Simulation summary

compound & case & method & remark & result \\
\hline
aluminium nitride & S at the N position adjacent to Zr at the Al position (SN–ZrAl), charge -1, spin 1/2, about C1 symmetry, nucleus: Al with 3 N at 1.85 to 1.87 Å and 1 S at 2.18 Å, 3.76 Å from the atom with the most spin & HSE06 & the ground state is unsure & quadrupole coupling eQVzz/h of ²⁷Al 8.43 MHz; field-gradient asymmetry η 0.38; net spin on the atom (in its Voronoi cell) 0.018 electrons; net s spin on the atom (in its PAW sphere) 0.004 electrons; net p spin on the atom (in its PAW sphere) 0.006 electrons; net d spin on the atom (in its PAW sphere) 0.001 electrons \\
α-aluminum(III) oxide & Ga at the Al position adjacent to Cu at an interstitial site ($\mathrm{Ga_{Al}}$–$\mathrm{Cu_{i}}$), charge 0, spin 1/2, about C3 symmetry, nucleus: Al with 6 O at 1.87 to 1.95 Å and 1 Cu at 2.28 Å, 4.37 Å from the atom with the most spin & r2SCAN on HSE06 geometries & this charge is never the stable one & quadrupole coupling eQVzz/h of ²⁷Al -3.12 MHz; net spin on the atom (in its Voronoi cell) 0.003 electrons \\